θ-alumina, Al vacancy defect paired with a Mg-for-Al substitution, charge -1, spin 3/2, on the Al site with 4 O at a mean 1.77 Å and the Al site with 6 O at a mean 1.93 Å, about Cs symmetry, nucleus: Al with 6 O at 1.80 to 1.99 Å, part of the defect, 6.25 Å from the atom with the most spin
functional: HSE
remark: the ground state is unsure; the isotropic part lacks core polarization
principal ²⁷Al hyperfine value (smallest in size): -4.30 MHz
principal ²⁷Al hyperfine value (middle in size): -4.82 MHz
principal ²⁷Al hyperfine value (largest in size): -5.34 MHz